Calculated properties

monoclinic CsLuC2O6 (C2/c), -1% uniaxial strain parallel to [100] by GGA-PBE (remark: doubtful) -> hole mass (harmonic mean over directions) 2.916 m_e
2H-CuGaO2 (P63/mmc) by GGA-PBEsol -> lattice constant a 2.974 Å, lattice constant c 11.43 Å, density 6.270 g/cm³, mean distance to the nearest neighbour 1.882 Å; vs experiment: CuGaO2 (R-3m): density 6.034 g/cm³ (X-ray)
AgAsBr4 (R-3m) by PBE+D3(BJ) -> energy of formation -0.4 eV/atom
trigonal Sc2InN3 (P-3m1), -2% uniaxial strain parallel to [0001] by r²SCAN (remark: doubtful) -> hole mass (harmonic mean over directions) 0.584 m_e